DFT results

crystal; system; theory; remark; log10 of the uptake rate ratio of Ru(0001) to SiOCH at 250 °C; log10 of the uptake rate ratio of Ru(0001) to SiOCH at 350 °C
pristine Ru(0001) against a methylated amorphous SiO2 model of SiOCH bearing 2.8 Si-CH3 and 1.4 OH groups per nm²; "initial uptake of bis(acetylacetonato)dicarbonylruthenium after the inhibitor aniline (100 Pa; a layer with a one-molecule gap in each cell wherever it stays), precursor at 10 Pa"; transition-state theory on optB88-vdW//r2SCAN+rVV10 (no better than guessing on published processes); "r2SCAN+rVV10 missed its lab check on sticking probabilities; first steps on ideal surfaces, not a film's selectivity; one patch of a glass that a learned potential made; the slab may have a lower form; this approach missed its lab check on selectivity; uptake on Ru(0001) may be too high; uptake on SiOCH is rough"; 7.9; 7.4